Calculated properties

- tetragonal FeGaAl (P42/mmc): r2SCAN (remark: not the ground state) enthalpy of formation -0.17 eV/atom
- tetragonal ScPt2Ag (P4/mmm): PBEsol enthalpy of formation -0.83 eV/atom
- tetragonal Ta2Sn (I4/mmm): MS-B86bl enthalpy of formation -0.05 eV/atom
- orthorhombic LuScNi2Ga4 (Amm2): HSE06 (remark: doubtful: it includes the strain energy of another functional's geometry) enthalpy of formation -0.70 eV/atom